Computed values

* Sc3ZrRu4 [C2/m]: PBEsol density of states N(E) averaged over approximately EF ± 0.4 eV 0.735 states/eV per atom, isotropic shear modulus μ (Hill approximation) 70.21 GPa, Hill Young's modulus EH 184.9 GPa, Poisson's ratio from the Hill-averaged bulk and shear moduli 0.317, polycrystalline P-wave velocity 5.677 km/s, transverse wave speed cT in a polycrystalline solid 2.939 km/s
* Sn8GeC7 [P-4, no. 81]: PBEsol density of states N(E) averaged over approximately EF ± 0.4 eV 0.355 states/eV per atom